DFT results

PBEsol run on Zn2In2GaGe (P1) finished: volume = 20 Å^3/atom
MACE-MPA-0 (machine-learned potential) run on YScZr6Cu4 (Amm2) finished: energy relative to the I4mm ordering = 0.527 meV per atom